Calculated properties

Crystal & Space group & Case & Method & Result \\
\hline
Al$_{3}$Ru$_{4}$B$_{2}$ & P4/mmm, tetragonal & - & HSE12s & DOS near E$_{F}$ (about ±0.4 eV) 0.168 states/eV per atom \\
half-Heusler NiTiSb & - & - & BLYP & DOS near E$_{F}$ (about ±0.2 eV) 1.314 states/eV per atom; ⟨v$_{F}$⟩ 2.102 10⁵ m/s \\
CuAg$_{4}$La$_{5}$(110) & P4/mmm, tetragonal & t$_{film}$ = 10.4 Å & PET-MAD-S 1.6 (machine-learned potential) & surface energy σ 0.8 J/m^2 \\
Ti$_{2}$N & P$\bar{3}$m1, trigonal & neutral Ti vacancy defect (Vac$_\text{Ti}$), supercell of 27 atoms & DFT-r2SCAN & average nearest-neighbor outward relaxation at the defect site 0.101 Å; greatest distance moved by any host atom 0.102 Å \\